{"compound": "Ga on W's site in free-standing monolayer 2H-WS2", "method": "r²SCAN+rVV10 + SOC", "remark": "such values missed their lab check", "(-1/-2) level relative to the valence band maximum [eV]": 1.88, "(-1/-2) level's depth below the conduction band minimum [eV]": -0.17, "vacuum-aligned ε(-1/-2) [eV]": -3.85}
{"compound": "SiHCl3 on (1×1)-H/Ru(0001), H at fcc sites", "system": "coverage 0.99 × 10¹⁴ cm⁻², molecular state", "method": "r²SCAN+rVV10", "net Bader charge of the adsorbate [e]": -0.01, "work function shift upon adsorption [eV]": -0.35}
{"compound": "an N vacancy near the interface of Si3N4 on the polar faces of Al0.25Ga0.75N", "system": "1.2 Å into the amorphous Si3N4 from interface 1, the metal face, (0001), of Al0.25Ga0.75N against Si3N4, total charge +1, reaction: the N vacancy + H2 → 2 H on its cations", "method": "HSE06 + transition-state theory with a kT/h prefactor", "remark": "one path at one site in one model; not checked against measurements", "log10 k_f (k_f in s⁻¹, ZPE-corrected) at 125 °C": 7.1, "log10 k_f (k_f in s⁻¹, ZPE-corrected) at 400 °C": 9.7, "base-10 logarithm of the reverse rate constant (s⁻¹) including zero-point energy at 125 °C": -15.2, "base-10 logarithm of the reverse rate constant (s⁻¹) including zero-point energy at 400 °C": -3.5}
{"compound": "aluminum nitride", "system": "Y incorporated on the Al sublattice (YAl), charge 0, atom: N with 4 Al at 1.92 to 1.95 Å and 1 Y at 2.92 Å, 2.9 Å from the defect", "method": "HSE06 ΔSCF on r²SCAN geometries", "remark": "such values missed their lab check", "N 1s core-level shift relative to the perfect crystal [eV]": 0.32}
{"compound": "Mo(NMe2)4 adsorbed on α-cristobalite SiO2(101) with 4.9 single silanols per nm²", "system": "coverage 0.61 × 10¹⁴ cm⁻², molecular state", "method": "HSE06-D3//r²SCAN+rVV10", "remark": "the same calculation in r2SCAN+rVV10 missed its lab check", "energy of adsorption, negative when adsorption is favorable [eV]": -0.98}
{"compound": "CsCl-type IrAl(110) with one Si adatom per surface cell", "system": "surface unit cell of area 101 Å²", "method": "DFT-r2SCAN", "remark": "not checked against measurements; a wider cell would probably scatter more", "fraction of reflected electrons with conserved in-plane wavevector": 0.92, "interband reflection probability of electrons": 0.06}
{"compound": "Cl_O in amorphous In-Ga-Zn-O (In:Ga:Zn = 4:2:3)", "system": "4-fold O site, pre-defect distances 1.89/1.92 Å to Ga and 2.29/2.30 Å to In", "method": "DFT-r2SCAN", "remark": "a learned potential made the glass; not checked against measurements; one site in one model", "V_O filling energy per ½Cl2 (charge 0 vacant, +1 occupied, ε_F at the CBM, negative if energy is released) [eV]": -2.02, "V_O filling energy per ½Cl2 (charge +2 vacant, +1 occupied, ε_F at the CBM, negative if energy is released) [eV]": -0.86}
{"compound": "gas-phase dissociative electron attachment e⁻ + SiMe2(tBu) → SiMe(tBu)⁻ + CH3", "method": "CCSD(T)//ωB97X-D3(BJ)", "remark": "not checked against measurements", "0 K thermochemical limit for the reaction [eV]": 2.04}
{"compound": "monoclinic (P21/c) Hf0.5Zr0.5O2 with Lu on 12.5% of the cation sites and Ta on 12.5% of the cation sites", "system": "stress-free, one quasi-random Hf12Zr12Lu4Ta4O64 cell", "method": "DFT-HSE06", "remark": "not checked against measurements", "one third of the trace of the optical dielectric tensor": 4.40}
{"compound": "gas-phase reaction WCl4 + SiH4 → WHCl3 + SiH3Cl", "method": "transition-state theory on ωB97M-V//PBE0-D3(BJ)", "remark": "not checked against measurements; oxidative addition wasn't searched", "log10 k_eff (s⁻¹) per molecule at 100 Pa co-reactant pressure and 200 °C": -5.5, "log10 k_eff (s⁻¹) per molecule at 100 Pa co-reactant pressure and 300 °C": -3.9, "log10 k_eff (s⁻¹) per molecule at 100 Pa co-reactant pressure and 400 °C": -2.8}
{"compound": "cubic barium fluoride", "space_group": "Fm-3m, No. 225", "system": "decohesion between adjacent (110) planes, fluorite structure, cleaved between atomic layers 2.19 Å apart, both surfaces terminated by Ba and F", "method": "DFT-r2SCAN", "decohesion energy without relaxation at a separation of 0.15 Å beyond the equilibrium interplanar spacing [J/m2]": 0.035, "decohesion energy without relaxation at a separation of 0.3 Å beyond the equilibrium interplanar spacing [J/m2]": 0.118, "decohesion energy without relaxation at a separation of 0.45 Å beyond the equilibrium interplanar spacing [J/m2]": 0.223, "decohesion energy without relaxation at a separation of 0.55 Å beyond the equilibrium interplanar spacing [J/m2]": 0.298, "decohesion energy without relaxation at a separation of 0.6 Å beyond the equilibrium interplanar spacing [J/m2]": 0.336, "decohesion energy without relaxation at a separation of 0.8 Å beyond the equilibrium interplanar spacing [J/m2]": 0.481}
{"compound": "bare Ru(0001) compared with β-Si3N4(0001) terminated by 6.0 OH and 6.0 NH groups per nm²", "system": "initial uptake of bis(ethylcyclopentadienyl)ruthenium after the inhibitor (dimethylamino)trimethylsilane (100 Pa; a full layer wherever it stays), at 10 Pa precursor", "method": "transition-state theory on rev-vdW-DF2//r²SCAN+rVV10 (no better than guessing on published processes)", "remark": "this method missed its lab check on sticking probabilities; first steps on ideal surfaces, not a film's selectivity; the slab has a lower form; this approach missed its lab check on selectivity; uptake on Ru(0001) is rough; uptake on hydroxylated Si3N4 may be too high", "decades of uptake selectivity, Ru(0001) over hydroxylated Si3N4, at 150 °C": 33.7, "decades of uptake selectivity, Ru(0001) over hydroxylated Si3N4, at 250 °C": 27.1, "decades of uptake selectivity, Ru(0001) over hydroxylated Si3N4, at 350 °C": 22.6}
{"compound": "germanium", "system": "H interstitial defect next to an O interstitial defect (H_i–O_i), at the measured lattice, charge +1, C2 symmetry, local vibrational mode: the highest of 5, mainly a stretch of O-H", "method": "DFT-r2SCAN", "deuterium isotopic shift Δν in the harmonic approximation (D substituted for the defect H) [1/cm]": -950.6, "ν(H)/ν(D) (harmonic, H → D at the defect)": 1.373, "harmonic ¹⁶O → ¹⁸O isotope shift for the defect O atom [1/cm]": -11.6}
{"compound": "an O vacancy in amorphous In-Ga-Zn oxide (In:Ga:Zn = 3:1:1)", "system": "mean over 3 sites with 4 In around the O site", "method": "DFT-HSE06", "remark": "a learned potential made the glass; probably too shallow; leaves out levels buried in the valence band; some of its traps are shallow in r2SCAN, and may ionise in a larger cell", "E_KS − E_CBM for the filled defect level, q = 0 [eV]": -0.95}
{"compound": "amorphous InGaZnO4 of low density (4.75 g/cm³)", "system": "O atom (bonded to 2 In, 1 Ga and 1 Zn; 2.95 Å from the defect) at an O vacancy holding one H (charge +1; as H on metal; the missing O was bonded to 2 In and 1 Ga; nearest metals Ga at 1.8 Å, In at 2.3 Å, In at 2.4 Å, Ga at 3.3 Å and Zn at 3.4 Å)", "method": "DFT-r2SCAN", "remark": "such values missed their lab check; a learned potential made the glass; the sign means little, as η is near 1", "NQCC C_Q for ¹⁷O [MHz]": 2.51, "η_Q": 0.94}
{"compound": "clean Si(001)-2×1, with one C atom in the nearest like top site that isn't bonded to the site", "system": "reaction SiH3CH3(g) → SiH2CH3* + H* (dissociative adsorption) at the two atoms of one dimer (bare Si and bare Si), 2.36 nm² cell", "method": "transition-state theory on HSE06-D3(BJ)//r²SCAN+rVV10", "remark": "r2SCAN+rVV10 missed its lab check on barriers", "log10 of the reaction rate per free site in s⁻¹ from the gas at 1 Torr and 400 °C": 4.2, "log10 of the reaction rate per free site in s⁻¹ from the gas at 1 Torr and 600 °C": 3.7, "log10 of the reaction rate per free site in s⁻¹ from the gas at 1 Torr and 800 °C": 3.4, "log10 of the reaction rate per free site in s⁻¹ from the gas at 1 Torr and 1000 °C": 3.3, "log10 of the rate constant in s⁻¹ from the adsorbed state at 400 °C": 10.4, "log10 of the rate constant in s⁻¹ from the adsorbed state at 600 °C": 10.8}
{"compound": "single H atom inserted into amorphous WSi2", "system": "top of the lowest-barrier long-range migration path in one cell, tungsten neighbors at 1.81, 1.82 and 1.86 Å", "method": "DFT-r2SCAN", "remark": "a learned potential made the glass", "net Bader charge of the hydrogen atom [e]": -0.46, "estimated partial volume per H atom [Å³]": 4.3, "largest shift in a host atom's position (one silicon atom) [Å]": 0.38}
{"compound": "MgO in the rock-salt structure with Be occupying 4 of the 16 Mg sites in the cell", "system": "one quasi-random cell, (001) film at -1% biaxial strain, space group P1, pseudocubic axes a ≤ b, single domain at 0 K and fixed strain", "method": "DFT-PBEsol", "remark": "the same calculation in r2SCAN+rVV10 missed its lab check; r2SCAN+rVV10 misses the rise in permittivity seen in real (Be,Mg)O films", "lowest principal value of the static dielectric constant κ": 8.66, "median eigenvalue of the static permittivity tensor ε_s": 9.63, "max. principal static k-value": 12.5}
{"compound": "the reaction cyclo[CH(SiI3)CHCHCHCH]* → cyclo[CH(SiI2)CHCHCHCH]* + I* on Si-terminated C54-TiSi2(111)", "method": "harmonic transition-state theory on RPBE//rev-vdW-DF2", "remark": "the barrier may be too low, as DFT didn't follow the whole path", "300 °C reverse rate constant per site at unit coverages, log10(k/s⁻¹)": 0.2, "log10 of the reaction probability per incident gas molecule at 300 °C": -16.1}
{"compound": "a-Si3N4 with 4.3 NH2/nm² and 4.3 NH/nm²", "system": "reaction C6H5S* + H2O → PhSH + OH* at a full inhibitor layer of benzenethiol (bound by PhSH + NH2* → C6H5S* + NH3; 3.4 per nm²), 1.16 nm² slab cell, gas phase at 10 Pa", "method": "transition-state theory on rev-vdW-DF2//r²SCAN+rVV10", "remark": "r2SCAN+rVV10 missed its lab check on layers' densities and losses; its edge-sharing tetrahedra may be unusually reactive; one patch of a glass that a learned potential made; the loss may only thin the layer; the slab has a lower form", "log10(r_net / s⁻¹) per site at 150 °C, competing reactions neglected": -9.0, "log10(r_net / s⁻¹) per site at 250 °C, competing reactions neglected": -7.1, "log10(r_net / s⁻¹) per site at 350 °C, competing reactions neglected": -5.9, "log10(r_net / s⁻¹) per site at 450 °C, competing reactions neglected": -4.9}
{"compound": "aqueous Sc(OH)2(H2O)-NHSc(OH)2(H2O) + HF2⁻ reaction (Sc–N cleavage, ScN cluster model)", "system": "3 additional explicit waters, etchant concentration 1 mol/L, via initial coordination of the entering group to the metal", "method": "ωB97M-V/SMD//B3LYP-D4", "remark": "this method missed its lab check; the metal has fewer neighbors than in many solids, so may react far more easily than its film; the metal may hold too few waters; ωB97M-V's barriers on metals are below measured ones; forms with a further bridge, which can be much lower, were left out", "gas-phase electronic contribution to the activation free energy at 25 °C [kJ/mol]": 42.2, "solvation part of ΔG_act (continuum model, T = 25 °C) [kJ/mol]": 14.3, "ΔZPE term of the free-energy barrier ΔG‡ at 25 °C [kJ/mol]": -5.0, "thermal enthalpy contribution to ΔG‡ at 25 °C [kJ/mol]": -1.3, "ΔG‡ − ΔH‡ at 25 °C (entropic term, −TΔS‡) [kJ/mol]": 1.5}
{"compound": "substitutional Ta at a top-layer Al site of the Al-terminated Al3Ta(110) surface", "method": "rev-vdW-DF2", "remark": "this method missed its lab check on pure metals", "E_sub (Ta replacing Al, solid Ta and Al as references) [eV]": 2.18, "E_segr from a like site at 5.3 Å depth to this site (negative if exothermic) [eV]": 0.77}
{"compound": "Sb–Bi pair (neutral atoms, isolated)", "system": "lowest-energy electronic solution found, classical scattering integral over the repulsive part of the pair potential, Sb impact on Bi at rest, energy as E_lab", "method": "scalar-relativistic r²SCAN", "remark": "not checked against measurements", "nuclear stopping cross-section S_n(E) at E = 158 eV [eV Å²]": 450, "nuclear stopping cross-section S_n(E) at E = 475 eV [eV Å²]": 890, "nuclear stopping cross-section S_n(E) at E = 1583 eV [eV Å²]": 1730, "nuclear stopping cross-section S_n(E) at E = 4748 eV [eV Å²]": 2890}
{"compound": "θ-TaN", "space_group": "P-6m2", "system": "vacancy of Ta", "method": "DFT-PBEsol", "remark": "not checked against measurements", "minimum principal component of the elastic dipole tensor (positive = expansive) [eV]": -21.9, "intermediate eigenvalue of the elastic dipole tensor (positive for lattice expansion) [eV]": -2.9, "highest principal component of the elastic dipole tensor, P_max (positive for expansion of the host) [eV]": -2.9}
{"compound": "homolytic cleavage of the Si–Br bond in gaseous SiBr", "method": "PBE0-D3(BJ)//ωB97X-D3(BJ)", "remark": "not checked against measurements", "dissociation energy at 0 K [eV]": 3.80}
{"compound": "penetration of atomic carbon into the silicon-terminated (111) surface of CoSi2", "system": "2.0 × 10¹⁴ C atoms/cm², migration from the most favorable site no deeper than 2.58 Å to the most favorable one 2.58–5.16 Å deep", "method": "r²SCAN+rVV10 + harmonic transition-state theory on rescaled rev-vdW-DF2 geometries and vibrations", "remark": "not checked against measurements; the thin clean slab is slightly more stable with its upper planes slid; the saddle leads to a state with a displaced host atom", "log₁₀[k(200 °C)/s⁻¹]": -5.5, "log₁₀[k(300 °C)/s⁻¹]": -2.3, "log₁₀[k(400 °C)/s⁻¹]": 0.0}
{"compound": "silicon", "system": "substitutional Mg dopant (MgSi), net magnetization 1 μB (q = -1), 0 μB (q = -2)", "method": "HISS", "remark": "such values missed their lab check", "free-to-bound emission linewidth at 0 K (electron capture in charge state -1) [eV]": 0.18, "0 K emission peak width (FWHM) for capture of a VBM hole by the -2 charge state [eV]": 0.17}
{"compound": "gas-phase reaction MoH2Cp2 + Si(NH2)3 → MoHCp2 + SiH(NH2)3", "system": "second reactant: a molecular model of a K centre, which is a threefold Si with an unpaired electron; surface modeled: silicon nitride", "method": "r²SCAN-D4//ωB97X-D3(BJ)", "remark": "not checked against measurements", "enthalpy change of the reaction at 298 K [kJ/mol]": -98.8}
{"compound": "amorphous TiO2 (4.1 OH per nm²) that has undergone O-H* + MoOF4 → O-MoOF3* + HF", "system": "H2 adsorbed, 1.46 nm² surface unit cell", "method": "r²SCAN+rVV10", "remark": "not checked against measurements; one patch of a glass that a learned potential made; the reference surface relaxed to a lower form", "ΔE_ads for the molecularly adsorbed state (negative = stable) [eV]": -0.15}
{"compound": "a Si dangling bond (backed by three O) near the interface of SiO2 on Si0.75Ge0.25(110) strained to Si", "system": "4.3 Å into the amorphous SiO2 from interface 2, total charge 0, reaction: Si• + H2O → Si-OH + H", "method": "LC-ωPBE", "remark": "one path at one site in one model; an end point may not be fully relaxed; not checked against measurements", "E_IS − E(DB⁰) − E(H2O, gas) [eV]": 0.09, "transition-state energy relative to the isolated neutral dangling bond and gas-phase H2O [eV]": 0.51, "energy change from the isolated neutral dangling bond and gaseous H2O to the final state [eV]": -0.60}
{"compound": "HexSH adsorbed on hydroxylated monoclinic HfO2(-111), with 2.3 terminal OH and 2.3 bridging OH per nm²", "system": "coverage 0.76 per nm², intact", "method": "r²SCAN+rVV10", "adsorption-induced deformation energy of the surface [eV]": 0.17, "adsorbate preparation energy [eV]": 0.13, "interaction energy between the deformed adsorbate and the deformed surface [eV]": -1.73, "nonlocal vdW term of the adsorption energy [eV]": -0.63}
{"compound": "gas-phase ion-pair formation e⁻ + Et2O → CH3CH2OCH2CH2⁺ (rearranged) + H⁻ + e⁻", "system": "parent molecule: diethyl ether", "method": "r²SCAN-D4//ωB97X-D3(BJ)", "remark": "not checked against measurements", "0 K thermochemical limit for the reaction [eV]": 9.32}